We ran DFT (PBEsol) on HfIrAl in F-43m and found that its formation energy from the elements is -0.67 eV per atom.